Calculated properties

crystal & space group & system & functional & remark & result \\
\hline
zinc-blende AlAs & - & vacancy-zinc pair (V$_\text{Al}$–Zn$_\text{Al}$), in the lowest form on its migration path & HSE & the pair may not be bound; a rival form or path lies close; not checked against measurements & min eig(P$_{ij}$), elastic dipole tensor, q = -4, E$_F$ − E$_{VBM}$ = 0 (positive for expansion) -3.2 eV; intermediate principal double-force moment of the defect (elastic dipole, positive = expansive), charge -4, Fermi level at the top of the valence band -3.0 eV; P$_1$ in the -4 charge state for E$_F$ = E$_v$ (elastic dipole principal values ordered P$_1$ ≥ P$_2$ ≥ P$_3$, positive for dilatation of the crystal) -2.6 eV \\
zinc-blende GaSb & F-43m & vacancy on the gallium sublattice, in its lowest form at each charge & r²SCAN & not checked against measurements & min eig(P$_{ij}$), elastic dipole tensor, q = -2, E$_F$ − E$_{VBM}$ = 0 (positive for expansion) -11.8 eV; intermediate principal double-force moment of the defect (elastic dipole, positive = expansive), charge -2, Fermi level at the top of the valence band -5.2 eV; P$_1$ in the -2 charge state for E$_F$ = E$_v$ (elastic dipole principal values ordered P$_1$ ≥ P$_2$ ≥ P$_3$, positive for dilatation of the crystal) -5.2 eV \\
cubic Sc2O3 & Ia-3 & F on O's site next to a vacancy of Sc, in its lowest form at each charge & DD-r2SCAN & not checked against measurements & min eig(P$_{ij}$), elastic dipole tensor, q = -2, E$_F$ − E$_{VBM}$ = 0 (positive for expansion) 5.1 eV; intermediate principal double-force moment of the defect (elastic dipole, positive = expansive), charge -2, Fermi level at the top of the valence band 7.3 eV; P$_1$ in the -2 charge state for E$_F$ = E$_v$ (elastic dipole principal values ordered P$_1$ ≥ P$_2$ ≥ P$_3$, positive for dilatation of the crystal) 14.1 eV \\
cubic Y$_2$O$_3$ & - & silicon-hafnium pair (Si$_\text{Y}$–Hf$_\text{Y}$), in its lowest form at each charge & DD-r2SCAN & the supercell may bias an open shell's anisotropy; not checked against measurements & min eig(P$_{ij}$), elastic dipole tensor, q = -1, E$_F$ − E$_{VBM}$ = 0 (positive for expansion) -10.4 eV; intermediate principal double-force moment of the defect (elastic dipole, positive = expansive), charge -1, Fermi level at the top of the valence band 2.4 eV; P$_1$ in the -1 charge state for E$_F$ = E$_v$ (elastic dipole principal values ordered P$_1$ ≥ P$_2$ ≥ P$_3$, positive for dilatation of the crystal) 4.1 eV \\